DFT results

- loss of one H atom from adsorbed NiHCl to the Al/Ni-terminated NiAl(110) surface, leaving NiCl* and H*: rev-vdW-DF2 d(Ni–H) at the transition state for the bond being cleaved 2.29 angstrom, TS imaginary mode frequency with a frozen slab (absolute value) 392 1/cm, net adsorbate charge at the transition state from Bader analysis -1.37 e, ΔE_ZPE‡ for the forward reaction -0.06 eV